Computed values

MoO(C2H5)F3 adsorbed on Mo(110); rev-vdW-DF2 (remark: this method missed its lab check; some starts fell apart, so it may be short-lived); formation energy (reference states: Mo(s), CH4(g), HF(g), H2O(g), H2(g)): -3.12 eV